DFT results

formula  functional  remark  ΔH_rxn(298 K) [eV]
reaction Mo(PhMe)2(g) + 10 CH3OH(g) → Mo(s) + 10 CO(g) + 14 CH4(g)  ωB97M-V with measured sublimation enthalpies  this method missed its lab check  -4.20
reaction Rh(EtCp)(CO)2(g) + 7 O2(g) → Rh(s) + 7 CO2(g) + 2 CO(g) + 9/2 H2(g)  ωB97M-V with measured sublimation enthalpies  this method missed its lab check  -28.22
Ru(CH₂CHCHCH₂)(CO)₃/N₂O process for Ru, Ru(CH₂CHCHCH₂)(CO)₃(g) + 11 N₂O(g) → Ru(s) + 7 CO₂(g) + 3 H₂(g) + 11 N₂(g)  CCSD(T) with measured sublimation enthalpies  -  -34.09
reaction MoH2Cp2(g) + 7 SiHCl3(g) → MoSi2(s) + 5 SiCl4(g) + 5 C2H2(g) + 4 H2(g) + HCl(g)  CCSD(T) with measured sublimation enthalpies and rev-vdW-DF2's formation energy of the solid  -  8.13
process IrH(PF₃)₄(gas) + 1/6 CH₃CH(CH₃)OH(gas) → Ir(solid) + 4 PF₃(gas) + 1/2 CH₄(gas) + 1/6 H₂O(gas)  ωB97M-V with measured sublimation enthalpies  this method missed its lab check  2.03
the reaction TaCp(CO)4(g) + 4 SiH2I2(g) → TaSi2(s) + 2 SiI4(g) + 5/2 C2H4(g) + 4 CO(g) + 3/2 H2(g)  ωB97M(2) with measured sublimation enthalpies and rev-vdW-DF2's formation energy of the solid  the same calculation in ωB97M-V missed its lab check  1.22
the reaction NbCp(CO)4(g) + 2 SiH4(g) → NbSi2(s) + 5/2 C2H2(g) + 4 CO(g) + 4 H2(g)  ωB97M-V with measured sublimation enthalpies and rev-vdW-DF2's formation energy of the solid  this method missed its lab check  4.68